- RbScTeSe [P1]: vdW-DF3-opt1 (remark: doubtful: it includes the strain energy of another functional's geometry) formation energy referenced to the R-3m phases of RbScTe2 and RbScSe2 17.05 meV per atom